Calculated properties

K2Hg2STeSe in Cm by r²SCAN => electron band mass 0.17 m_0
CuPbSeF in P4/nmm by HSE06 (remark: doubtful) => electron band mass 0.28 m_0
InSbTe2 in C2/m by r²SCAN => electron band mass 0.11 m_0
Al4As3Sb in I-42m by PBEsol => electron band mass 0.17 m_0
Ga4TeSe3 in Cm, +2.4% uniaxial strain along [010], other dimensions held by rev-vdW-DF2 => electron band mass 0.08 m_0
strontium magnesium iodide (Sr2MgI6) in C2/m by SOGGA => electron band mass 0.37 m_0
CaPbSeS in P4mm by HISS => electron band mass 0.16 m_0
zirconium molybdenum selenide (ZrMo2Se8) in P-3m1 by HSE06+D3(BJ) => electron band mass 0.63 m_0